Computed values

| formula | symmetry | case | functional | remark | result | experiment |
|---|---|---|---|---|---|---|
| hexagonal Cu4AlSi | P-6m2 | - | LDA (VWN) | - | average DOS within approximately ±0.2 eV of the Fermi level 0.284 states/eV per atom | - |
| orthorhombic GaAlNAs | Pmm2 | +2.25% biaxial (001) strain at constant perpendicular cell length | r²SCAN+rVV10 | - | average DOS within approximately ±0.2 eV of the Fermi level 0.115 states/eV per atom | - |
| orthorhombic VGeO4 | Cmmm | - | GGA-PBEsol | - | average DOS within approximately ±0.2 eV of the Fermi level 0.511 states/eV per atom; spin polarization around the Fermi energy 90.03 %; max. atomic spin moment ms 0.764 μB | - |
| trigonal HfZrTiN3 | P3m1 | -3% equibiaxial strain in (0001) | GGA-PBEsol | doubtful: the k-mesh, or the interpolation on it, may be too coarse | average DOS within approximately ±0.2 eV of the Fermi level 0.328 states/eV per atom | - |
| tetragonal PdCuAl4 | P4/mmm | - | GGA-PBEsol | - | average DOS within approximately ±0.2 eV of the Fermi level 0.345 states/eV per atom | - |
| hexagonal MoReTe4 | P-6m2 | - | r²SCAN+rVV10 | - | average DOS within approximately ±0.2 eV of the Fermi level 0.330 states/eV per atom; spin polarization around the Fermi energy 74.44 %; max. atomic spin moment ms 0.997 μB | - |
| Au2AgSn | P-6m2 | +0.8% biaxial strain in the (0001) plane | r²SCAN+rVV10 | - | average DOS within approximately ±0.2 eV of the Fermi level 0.500 states/eV per atom; mean Fermi speed 7.720 10⁵ m/s | - |
| rhombohedral TiCrC2 | R-3m | +1.5% biaxial (0001) strain at constant perpendicular cell length | GGA-PBEsol | - | average DOS within approximately ±0.2 eV of the Fermi level 0.538 states/eV per atom; mean Fermi speed 2.683 10⁵ m/s; mean in-plane stress σ∥ (positive = tensile) 10.44 GPa | - |
| RhAl5 | Amm2 | +3% uniaxial strain along [010], other dimensions held | GGA-PBEsol | - | average DOS within approximately ±0.2 eV of the Fermi level 0.400 states/eV per atom; strain energy per atom 6.810 meV atom⁻¹; axial stress under uniaxial loading (tensile positive) 4.667 GPa | - |
| tetragonal Ca2MgPbGe2 | P-4m2 | +2.4% biaxial (110) strain at constant perpendicular cell length | r²SCAN | doubtful | average DOS within approximately ±0.2 eV of the Fermi level 0.152 states/eV per atom | - |
| cubic MgAl | Fd-3m | - | GGA-PBEsol | - | average DOS within approximately ±0.2 eV of the Fermi level 0.422 states/eV per atom; mean Fermi speed 9.978 10⁵ m/s | - |
| rhombohedral AgCu3Pd2Sn2 | R3m | in the unit cell of AgCu3Ni2Sn2 | GGA-PBE | - | average DOS within approximately ±0.2 eV of the Fermi level 0.304 states/eV per atom | - |
| orthorhombic Fe3Ni3Si2 | Pmmm | +1% equibiaxial strain in (100) | LDA | - | average DOS within approximately ±0.2 eV of the Fermi level 0.730 states/eV per atom; spin polarization around the Fermi energy -55.50 %; max. atomic spin moment ms 2.086 μB | - |
| hexagonal SbBN2 | P-6m2 | - | rev-vdW-DF2 | - | average DOS within approximately ±0.2 eV of the Fermi level 0.413 states/eV per atom | - |
| antiperovskite Cr3GaN | - | +2% equibiaxial strain in (001) | GGA-PBEsol | - | average DOS within approximately ±0.2 eV of the Fermi level 1.037 states/eV per atom; strain energy per atom 14.09 meV atom⁻¹; mean in-plane stress σ∥ (positive = tensile) 10.29 GPa | - |
| monoclinic Fe3Rh3AsP2 | Pm | ε_[010] = +2.25%, uniaxial | GGA-PBEsol | - | average DOS within approximately ±0.2 eV of the Fermi level 0.708 states/eV per atom; spin polarization around the Fermi energy -75.66 %; max. atomic spin moment ms 2.420 μB | - |
| cubic TaAg3 | Pm-3m | ε_[111] = +1.5%, uniaxial | LDA | - | average DOS within approximately ±0.2 eV of the Fermi level 1.898 states/eV per atom | - |
| cubic MnPd3 | Pm-3m | - | optB88-vdW | - | average DOS within approximately ±0.2 eV of the Fermi level 0.909 states/eV per atom; mean Fermi speed 3.516 10⁵ m/s; spin polarization around the Fermi energy -16.01 %; max. atomic spin moment ms 4.076 μB | MnPd3 (tetragonal, I4/mmm): ordered moment = 4.1 μB (for Mn, 77 K) |
| L21 Co2MnGa | - | - | WC | - | average DOS within approximately ±0.2 eV of the Fermi level 0.533 states/eV per atom; mean Fermi speed 1.952 10⁵ m/s; spin polarization around the Fermi energy 78.23 %; max. atomic spin moment ms 2.590 μB | ordered moment = 3 μB (L21, for Mn) |
| CdHgCu2S4 | P3m1 | - | optB88-vdW | - | average DOS within approximately ±0.2 eV of the Fermi level 0.591 states/eV per atom | - |
| monoclinic Si4GeCSn2 | Cm | - | GGA-PBEsol | - | average DOS within approximately ±0.2 eV of the Fermi level 0.122 states/eV per atom | - |
| tetragonal CaRu2PAs | I4mm | in the unit cell of CaFe2PAs | LDA | - | average DOS within approximately ±0.2 eV of the Fermi level 0.431 states/eV per atom | - |
| W3Ge2Si4 | Fmm2 | -1.6% biaxial strain in the (010) plane | GGA-PBE | - | average DOS within approximately ±0.2 eV of the Fermi level 0.100 states/eV per atom | - |
| 1T-VTe2 | P-3m1 | +1% uniaxial strain along [0001] | LDA | - | average DOS within approximately ±0.2 eV of the Fermi level 0.744 states/eV per atom; mean Fermi speed 3.049 10⁵ m/s; spin polarization around the Fermi energy -0.21 %; max. atomic spin moment ms 0.685 μB; strain energy per atom 0.279 meV atom⁻¹; axial stress under uniaxial loading (tensile positive) 0.283 GPa | - |